* LiSc2OsO6 [P21/c]: SevenNet-0 (machine-learned potential) energy of formation -2.42 eV per atom